DFT results

IrPdCuGa (F-43m) | optB88-vdW | density of electronic states g(E) within roughly 0.2 eV on either side of the Fermi level: 0.371 states/eV per atom | ⟨v_F⟩: 5.452 10⁵ m/s
tetragonal Ta₃Ti₃N₄ (P4mm), in the Ta₃W₃N₄ lattice | LDA | density of electronic states g(E) within roughly 0.2 eV on either side of the Fermi level: 0.479 states/eV per atom
trigonal NbReS₃Se (P3m1) | LDA | density of electronic states g(E) within roughly 0.2 eV on either side of the Fermi level: 0.827 states/eV per atom | maximum local spin moment: 0.000 μB
Ti4CuAg (Cmmm) | WC | density of electronic states g(E) within roughly 0.2 eV on either side of the Fermi level: 0.628 states/eV per atom
perovskite Ti₃AlC | LAK | density of electronic states g(E) within roughly 0.2 eV on either side of the Fermi level: 0.573 states/eV per atom
cubic CaLaAuZn (F4̄3m) | vdW-DF-cx | density of electronic states g(E) within roughly 0.2 eV on either side of the Fermi level: 0.692 states/eV per atom | ⟨v_F⟩: 4.211 10⁵ m/s | G_Hill: 25.26 GPa | VRH-averaged elastic modulus E: 66.25 GPa | elastic modulus C11: 86.04 GPa | elastic modulus C12: 44.84 GPa
tetragonal NbCdGa₂ (P4/mmm) | optB88-vdW | density of electronic states g(E) within roughly 0.2 eV on either side of the Fermi level: 0.679 states/eV per atom | ⟨v_F⟩: 4.112 10⁵ m/s
tetragonal V₄Al₃ (I4/mmm) | r2SCAN | density of electronic states g(E) within roughly 0.2 eV on either side of the Fermi level: 0.539 states/eV per atom
tetragonal PdAuAgCu (P4mm) | MS-PBEl | density of electronic states g(E) within roughly 0.2 eV on either side of the Fermi level: 0.335 states/eV per atom | ⟨v_F⟩: 7.988 10⁵ m/s
tetragonal SrCuO₂ | LDA | density of electronic states g(E) within roughly 0.2 eV on either side of the Fermi level: 0.172 states/eV per atom | ⟨v_F⟩: 6.882 10⁵ m/s
tetragonal Sc₃Cu₂Al (P4/mmm), in the Ti₃Cu₂Al lattice | HSE06 | density of electronic states g(E) within roughly 0.2 eV on either side of the Fermi level: 0.547 states/eV per atom
CuGeSbTe (R3m), +3.6% shear strain between [0001] and [11-20] | r2SCAN+SOC | density of electronic states g(E) within roughly 0.2 eV on either side of the Fermi level: 0.177 states/eV per atom | ⟨v_F⟩: 4.727 10⁵ m/s